Simulation summary

compound  space group  case  method  remark  result
adsorbate-free Cu (111) facet  -  Cl atom (bonded to B, and to Cu of the surface) of intact adsorbed BCl2, surface concentration Γ = 1.14 nm⁻²  RPBE ΔSCF on r²SCAN+rVV10 geometries  not checked against measurements  Cl 2p3/2 core-electron binding energy shift (ΔCEBE) relative to Cl bound to H in an isolated HCl molecule once the adsorbate-free substrate's work function is added -3.68 eV
zinc-blende InP  No. 216  V_In-V_P pair, charge -1, spin 1/2, about C3v symmetry, nucleus: P with 4 In at 2.56 Å, 6.33 Å from the atom with the most spin, mean of 3 alike  PBEsol on HSE06 geometries  this charge is never the stable one; the isotropic part lacks core polarization; in a test radical the isotropic part was over 25% off the all-electron value  isotropic hfcc a(³¹P) 18.8 MHz; ³¹P anisotropic hyperfine coupling constant b (A∥ = a + 2b) 2.62 MHz
a-InGaZnO4 (cooling rate 3 K/ps)  -  O atom (bonded to 1 In, 1 Ga and 1 Zn at 1.81 to 2.03 Å), sample 4, generated by quenching, no defect introduced  r²SCAN with semicore states  such values missed their lab check; a learned potential made the glass  ¹⁷O C_Q 5.48 MHz
diamond cubic Si  No. 227  Y_Si, charge 0, spin 1/2, about C1 symmetry, nucleus: Si with 4 Si at 2.32 to 2.37 Å, 2.32 Å from the atom with the most spin  hybrid DFT (HSE06)  sensitive to the k-mesh; the isotropic part lacks core polarization  ²⁹Si A-tensor principal component of least magnitude -27.8 MHz; median-magnitude eigenvalue of A(²⁹Si) -28.3 MHz; ²⁹Si A-tensor eigenvalue of greatest magnitude -36.6 MHz
aqueous cleavage of the Si-O bond of SiF2-O in the ring SiF2O(SiH2O)4 (a cluster model of SiO2) by water (helped by H3PO4)  -  with 3 extra explicit water molecules and 1 M etchant, via an associative route  r²SCAN-D4/SMD//B3LYP-D4  this method missed its lab check; in ωB97M-V/SMD it lies below a neighboring minimum, so is no barrier from that side  Gibbs free energy of the second transition state (H transfer) relative to the separated reactants at 25 °C 33.3 kJ/mol
hydroxylated MgO(111), with 13.1 bridging OH per nm²  -  etch step *Mg + *OH + HCl(g) → *Mg-Cl + H2O(g) (HCl turning OH into H2O), 0.91 nm² surface cell  RPBE//r²SCAN+rVV10  not checked against measurements; a barrierless path may exist; a higher saddle may lie on the way; the saddle covers only a later part of the step; the saddle may be that of another motion  activation energy relative to the start of the reaction path 0.34 eV; ΔE_TS vs. isolated reactants -0.31 eV; ΔE_overall (maximum of later-state minus earlier-state energy, incl. desorption) 0.40 eV
electron-impact dissociative attachment of SiF3(SH) gas forming SiF2(SH) and F⁻  -  -  B2GP-PLYP-D3(BJ)//ωB97X-D3(BJ)  not checked against measurements  reaction threshold energy from thermochemistry at 0 K 3.44 eV
OH⁻ + GeH fragmentation channel in DEA to gaseous GeH(OH)  -  -  PBE0-D3(BJ)//ωB97X-D3(BJ)  not checked against measurements  reaction threshold energy from thermochemistry at 0 K 2.58 eV
ordered inverse spinel SnZn2O4  No. 91  Na_i, chemical potentials referenced to the elemental phases  hybrid DFT (HSE06)  a lower state may be missing; not checked against measurements  energy of defect formation with the Fermi level at the gap centre -0.63 eV; equilibrium charge state for a mid-gap Fermi level 1 e; formation energy E_f of the defect with charge +1 for a Fermi level at the top of the valence band -2.29 eV
gaseous Nb(OEt)3  -  name: triethoxoniobium  ωB97M-V//ωB97X-D3(BJ)  not checked against measurements  vertical IE 5.75 eV; adiabatic ionization energy (AIE) 5.64 eV
gas-phase ion-pair formation e⁻ + EtCpH → EtCp⁺ + H⁻ + e⁻  -  parent molecule: 1-ethylcyclopentadiene  B2GP-PLYP-D3(BJ)//ωB97X-D3(BJ)  not checked against measurements; a ground state's spin is unsure  reaction threshold energy from thermochemistry at 0 K 10.66 eV
Au vacancy on Au-terminated fluorite AuAl2(100)  -  unreconstructed surface, lowest-energy termination  DFT (r2SCAN)  not checked against measurements; its lowest form is 2 × Au vacancy plus Au on Al's site plus Al adatom; this ideal face wouldn't be stable in equilibrium  effective formation energy for the stoichiometric composition of the bulk at 300 °C, relative to that bulk 0.15 eV
gas-phase reaction SiHCl3 + HN(CH3)2 → SiCl3N(CH3)2 + H2  -  -  PBE0-D3(BJ)//ωB97X-D3(BJ)  -  ΔH of reaction at 298 K -63.1 kJ/mol
gaseous ZnEt2(PMe3)  -  name: diethyl(trimethylphosphine)zinc  ωB97M-V//ωB97X-D3(BJ)  not checked against measurements  vertical IE 7.76 eV; adiabatic ionization energy (AIE) 6.75 eV
reaction Ti(N(CH3)2)2N* → Ti(N(CH3)2)2* + N* on N/Ti-terminated TiN(100)  -  -  harmonic transition-state theory on rev-vdW-DF2  this method missed its lab check on barriers; the program warned about an electronic state  200 °C forward rate constant, log10(k/s⁻¹) -19.4; 300 °C forward rate constant, log10(k/s⁻¹) -13.7; 400 °C forward rate constant, log10(k/s⁻¹) -9.7; 300 °C reverse rate constant per site at unit coverages, log10(k/s⁻¹) 10.8
gas-phase reaction Rh(hfac)(chd) → Rh(hfac) + chd  -  chd: 1,3-cyclohexadiene, hfac: hexafluoroacetylacetonato  a collision-limit estimate on ωB97M-V//PBE0-D3(BJ)  not checked against measurements; unsure, as CCSD(T) disagrees; a ground state's spin is unsure  upper-limit estimate of log10(k_∞ / s⁻¹) at T = 200 °C -11.3; upper-limit estimate of log10(k_∞ / s⁻¹) at T = 300 °C -5.6; upper-limit estimate of log10(k_∞ / s⁻¹) at T = 400 °C -1.6
CH3N_ad → CH3_ad + N_ad on PtSi (011) (Si-terminated, axes b < a < c)  -  -  harmonic transition-state theory on r²SCAN+rVV10//rev-vdW-DF2  the same calculation in rev-vdW-DF2 missed its lab check on barriers; the surface itself rearranges  200 °C forward rate constant, log10(k/s⁻¹) -12.3; 300 °C forward rate constant, log10(k/s⁻¹) -7.9; 400 °C forward rate constant, log10(k/s⁻¹) -4.8; 300 °C reverse rate constant per site at unit coverages, log10(k/s⁻¹) -10.5
wurtzite GaN  -  O_N-V_Ga pair, charge +1, spin 3/2, about Cs symmetry, nucleus: Ga with 4 N at 1.93 to 1.95 Å, 1.94 Å from the atom with the most spin, mean of 2 alike  hybrid DFT (HSE06)  a state with opposed spins is lower; the ground state is unsure; the isotropic part lacks core polarization  smallest-magnitude principal value of the ⁶⁹Ga hyperfine tensor -33.3 MHz; middle principal value of A(⁶⁹Ga) by magnitude -33.9 MHz; principal value of A(⁶⁹Ga) with the greatest magnitude -34.6 MHz
hydrogen-passivated silicon (001) 2×1 surface with one buried P atom just under the reaction site  -  reaction PH3(g) + H* → PH2* + H2(g) (exchange with a surface group; the two bonds swap partners) at a surface Si atom, 2.36 nm² surface cell  rev-vdW-DF2//r²SCAN+rVV10  not checked against measurements  ΔE‡ (from the adsorbed state) 1.86 eV; energy of the transition state above the separated reactants 1.64 eV; reverse barrier from the adsorbed products 1.99 eV; ΔE‡_overall, largest rise from any state to a subsequent one, desorption step included 1.86 eV
hexagonal Re  No. 194  tantalum diffusion by exchange with a vacancy, occupying the Re lattice site, associated with a missing Re atom  DFT (r2SCAN)  -  QTAIM (Bader) net atomic charge of Ta at the saddle point 1.20 e; μ(Ta) at the transition state 0.0 μB; relaxation volume at the saddle point 0.2 Å^3; closest Ta-Re contact in the saddle-point configuration 2.71 angstrom
a free-standing (211) film of 4 cation layers cut from antipolar orthorhombic (Pbca) ZrO2  -  indexed on a 10.1 × 5.3 × 5.1 Å cell, bare  one-shot HSE06 on r²SCAN+rVV10 orbitals and geometries  not checked against measurements; the k-mesh can miss a band edge  ionisation energy (mean of both faces) 7.81 eV; mean electron affinity of the two faces 2.60 eV; calculated band gap E_g (counting any surface states) 5.21 eV
C2H5 on Ru(10-11)  -  surface cell area 0.93 nm²  rev-vdW-DF2  -  Φ(θ = 1.1 nm⁻²) 4.66 eV; average Bader charge per adsorbate at a coverage of 1.1 nm⁻² -0.26 e; Φ(θ = 2.2 nm⁻²) 4.04 eV; average Bader charge per adsorbate at a coverage of 2.2 nm⁻² -0.28 e; Φ(θ = 3.2 nm⁻²) 3.81 eV; average Bader charge per adsorbate at a coverage of 3.2 nm⁻² -0.31 e
non-crystalline In–Ga–Zn oxide with [In]:[Ga]:[Zn] = 1:3:2  -  O atom (bonded to 2 Ga and 1 Zn; to 2 Ga and 2 Zn without the defect; 3.20 Å from the defect) at an O vacancy holding one H (charge -1; as H on metal; the missing O was bonded to 1 Ga and 3 Zn; nearest metals Ga at 1.6 Å, Zn at 1.6 Å, Ga at 2.0 Å, Ga at 3.2 Å and Ga at 3.3 Å)  DFT (r2SCAN)  such values missed their lab check; a learned potential made the glass; it may ionize in a larger cell; metals trap two of the electrons, and in HSE06 such forms are almost never as stable as charge +1  ¹⁷O C_Q -3.71 MHz; η (EFG) 0.68
gaseous SiCl2(StBu)  -  name: (tert-butanethiolato)dichlorosilicon  ωB97M-V//ωB97X-D3(BJ)  not checked against measurements  adiabatic electron affinity 2.67 eV
unsupported (001) nanosheet comprising 6 cationic layers of orthorhombic Pca21-Hf0.5Zr0.5O2  -  after uptake of 1 HCl on each of the two surfaces of a 26 Å² cell, polar axis [001], Hf and Zr occupying alternate planes, face polarity assigned from the original cut  r²SCAN+rVV10  not checked against measurements; the film left that phase as it relaxed, and what it became depends on the search; sensitive to the arrangement of H; the k-mesh can miss a band edge  ionisation energy E_I on the P+ side 8.34 eV; IE of the P⁻ face 8.33 eV; P+ surface electron affinity 4.29 eV; electron affinity E_vac − E_C on the side with negative bound polarization charge 4.29 eV; calculated band gap E_g (counting any surface states) 4.04 eV
non-crystalline In–Ga–Zn oxide with [In]:[Ga]:[Zn] = 2:1:2  -  O atom (bonded to 2 Ga and 2 Zn; to 2 Ga and 1 Zn without the defect; 3.02 Å from the defect) at interstitial H (charge -1; as a hydroxyl; nearest metals Ga at 2.4 Å, Zn at 2.4 Å, Zn at 2.6 Å, Zn at 2.7 Å and Zn at 2.9 Å)  LAK on r²SCAN geometries  such values missed their lab check; a learned potential made the glass; metals trap two of the electrons, and in HSE06 such forms are almost never as stable as charge +1; includes a lasting rearrangement of the glass  ¹⁷O C_Q 3.77 MHz
fifth transition state in the aqueous cleavage of the Si-N bond of SiF3-N(SiH3)2 (a cluster model of silicon nitride) by F⁻ with NH4⁺  -  3 further explicit waters, etchant at 1 mol/L, its parts already together, associative path; at this point: Si-N breaks  B3LYP-D4/C-PCM  -  length of the Si–N bond to the leaving group 2.642 angstrom; imag. freq. (abs. value) 72 1/cm
clean TiN(100) vs. amorphous Si3N4 (4.3 NH2/nm², 4.3 NH/nm²)  -  initial uptake of tricarbonyl(2,3-dimethylbutadiene)ruthenium after the inhibitor butanethiol (100 Pa; a layer with a one-molecule gap in each cell wherever it stays), precursor partial pressure 10 Pa  transition-state theory on optB88-vdW//r²SCAN+rVV10 (no better than guessing on published processes)  r2SCAN+rVV10 missed its lab check on sticking probabilities; first steps on ideal surfaces, not a film's selectivity; one patch of a glass that a learned potential made; the limits are for a further step that takes 1 s or no time; the slab has a lower form; this approach missed its lab check on selectivity; uptake on TiN(100) is rough  lower-bound log₁₀ uptake-rate ratio, TiN(100)/Si3N4, at 150 °C -19.0; lower-bound log₁₀ uptake-rate ratio, TiN(100)/Si3N4, at 250 °C -16.0; upper estimate of the log10 relative uptake rate, TiN (100) versus Si3N4, at 150 °C -17.9; upper estimate of the log10 relative uptake rate, TiN (100) versus Si3N4, at 250 °C -15.0
Si dangling bond (backed by three O) near the interface of SiO2 on Si(001) under 1.5% biaxial compression  -  within non-crystalline SiO2, 3.3 Å from interface no. 2  hybrid DFT (HSE06)  one site in one model; one charge is only metastable; this method missed its lab check  mass-weighted displacement ΔQ between charge states +1 and 0 3.1 amu^½ Å
bis(N,N'-diisopropylacetamidinato)manganese adsorbed on α-cristobalite SiO2(101) with 4.9 single silanols per nm²  -  non-dissociative adsorption, θ = 0.61 nm⁻²  ωB97M-V//r²SCAN+rVV10  the same calculation in r2SCAN+rVV10 missed its lab check; at best metastable, as a reacted form is lower in r2SCAN+rVV10  adsorption energy (negative if bound) -1.20 eV
bare (110) face of tungsten  -  Mo(CO)6 adsorbed, 1.13 nm² supercell  r²SCAN+rVV10  the adsorbed molecule has a nearly broken bond  shortest C–W distance between the molecule and the surface (C in the molecule, W in the surface) 2.01 angstrom; shortest O–W distance between the molecule and the surface (O in the molecule, W in the surface) 2.05 angstrom; shortest Mo–W distance between the molecule and the surface (Mo in the molecule, W in the surface) 2.91 angstrom; maximum adsorption-induced Mo–C bond stretching in the molecule 27 %; net QTAIM (Bader) charge of the adsorbed species -3.26 e
FE-phase ZrO2 (Pca21) with [La] = 6.25% of cation sites, compensating [V_O] = 1.56% of O sites and the dopants filling consecutive cation c-planes one by one  -  zero external stress, Zr30La2O63 periodic cell, one domain, index 1 for the long axis and 3 for the polar axis, pointing along P relative to fluorite  DFT (PBEsol)  not checked against measurements  d33 -3.2 pm/V; d31 -1.1 pm/V; d32 -4.9 pm/V; d15 -2.9 pm/V; d24 10.6 pm/V; clamped-film piezoelectric coefficient d33,f along c -5.17 pm/V